DFT results

PBE0-D3(BJ)//ωB97X-D3(BJ) predicts that gaseous SbEt2 (name: diethylantimony) (remark: not checked against measurements) has an IE_v of 7.41 eV, an adiabatic ionization energy (AIE) of 7.22 eV, a vertical first electron affinity of 0.82 eV, an adiabatic electron affinity Eea of 0.92 eV and a vertical detachment energy of the anion of 0.91 eV.
PBE0-D3(BJ)//ωB97X-D3(BJ) gives gaseous RhCp(PF3) (name: (cyclopentadienyl)(trifluorophosphine)rhodium) (remark: not checked against measurements; a ground state's spin is unsure) an IE_v of 7.03 eV, an adiabatic ionization energy (AIE) of 6.72 eV, a vertical first electron affinity of 1.26 eV and an adiabatic electron affinity Eea of 1.77 eV.